r²SCAN ΔSCF on r²SCAN+rVV10 geometries run on bare Ru(0001), Si atom (bonded to O and 3 C) of intact adsorbed SiMe3(OMe), coverage 0.99 per nm² (remark: not checked against measurements) finished: initial-state part of the Si 2p3/2 shift (relative to Si bonded to O and 3 C in gaseous SiMe3(OMe), after adding the adsorbate-free surface's work function) = 1.90 eV
r²SCAN ΔSCF on r²SCAN+rVV10 geometries run on β-Si3N4(0001) with 6.0 NH2 and 6.0 NH per nm², Si atom (in Cl2Si; bonded to 2 Cl, and to N of the surface) of the adsorbed product of the step N-SiCl3* + H → N-SiCl2* + HCl (earlier: SiCl4 binds at N-H and loses Cl as HCl), coverage 0.67 per nm² (remark: its lab check passed, but had no case like this; the product may have lower forms) finished: Si 2p3/2 CLS in the initial-state approximation, relative to the substrate peak = 1.61 eV
r²SCAN ΔSCF on r²SCAN+rVV10 geometries run on clean Si(100)-p(2×2) with buckled dimers, Si atom (bonded to H and 3 C) of intact adsorbed SiHMe3, 0.85 nm⁻² coverage (remark: its lab check passed, but had no case like this) finished: Si 2p3/2 CLS in the initial-state approximation, relative to the substrate peak = 0.68 eV
r²SCAN ΔSCF on r²SCAN+rVV10 geometries run on clean C54-TiSi₂(001), Si atom (bonded to N and 3 C) of intact adsorbed SiMe3(NMe2), 0.64 nm⁻² coverage (remark: its lab check passed, but had no case like this; the thin slab distorts; the surface is metastable, as it has a lower form; a bond of the surface opens) finished: Si 2p3/2 CLS in the initial-state approximation, relative to the substrate peak = 0.88 eV